Computed values

Calculations on AlN(10-10), with one F on each top Al and one H on each top N, after replacing 3.2 N per nm² by 3 F each (A = 0.93 nm² per surface cell) with RPBE//r2SCAN+rVV10 (remark: a rebuilt layer, which a real surface needn't reach) yield a vacuum level shift relative to the unmodified surface, referenced to the electrostatic potential deep in the slab of 1.11 eV. Calculations on the hydroxylated monoclinic HfO2(001) surface bearing 7.6 bridging OH/nm², after 7.6 OH/nm² were substituted by F (A = 1.05 nm² per surface cell) with HSE06//r2SCAN+rVV10 yield a vacuum level shift relative to the unmodified surface, referenced to the electrostatic potential deep in the slab of 0.89 eV. Calculations on Si(111)-H surface with 5.2 nm⁻² of additional adsorbed H on top of one H per top Si atom (A = 1.15 nm² per surface cell) with HSE06//r2SCAN+rVV10 (remark: a rebuilt layer, which a real surface needn't reach; r2SCAN+rVV10 missed its lab check on level shifts) yield a vacuum level shift relative to the unmodified surface, referenced to the electrostatic potential deep in the slab of 0.09 eV. Calculations on (0001)-oriented α-Al2O3 with 7.3 HF/nm² adsorbed on a previously adsorbate-free surface (A = 1.37 nm² per surface cell) with RPBE//r2SCAN+rVV10 (remark: a rebuilt layer, which a real surface needn't reach) yield a vacuum level shift relative to the unmodified surface, referenced to the electrostatic potential deep in the slab of 1.47 eV.